α-quartz SiO2 (10-10) slab, vicinal silanol coverage 7.6 nm⁻², etch step (*O)2SiF2 + H2O(g) → (*O)SiF2(OH) + *OH (H2O breaking the Si-O back bond; once the site has reacted with 1 HF), 1.31 nm² cell | HSE06-D3(BJ)//r2SCAN+rVV10 (remark: not checked against measurements) | adsorption energy before reaction (negative if bound) -0.67 eV | reaction energy (from the separated reactants to the product) -0.35 eV
(2×1) dimer reconstruction of silicon (100) bearing one chemisorbed hydrogen atom on each dimer atom, reaction Si-H* + AlEt3 → Si-Et* + AlHEt2 (ligand's swap with surface hydrogen), 1.18 nm² cell | rev-vdW-DF2//r2SCAN+rVV10 (remark: not checked against measurements) | adsorption energy before reaction (negative if bound) -0.70 eV | reaction energy (from the separated reactants to the separated products) -0.16 eV | reaction energy (from the separated reactants to the separated products, at the best site found) -0.20 eV | reaction energy (from the separated reactants to the adsorbed products, before desorption) -0.68 eV | desorption energy of the gaseous product 0.53 eV
Ge(100)-(2×1), with one H on each dimer atom, reaction Ge-H* + ZrCp(NMe2)3 → Ge-NMe2* + ZrH(C5H5)(NMe2)2 (ligand's swap with surface hydrogen), 1.28 nm² cell | HSE06-D3(BJ)//r2SCAN+rVV10 (remark: not checked against measurements) | adsorption energy before reaction (negative if bound) -0.83 eV | reaction energy (from the separated reactants to the separated products) 0.66 eV | reaction energy (from the separated reactants to the adsorbed products, before desorption) 0.03 eV | desorption energy of the gaseous product 0.64 eV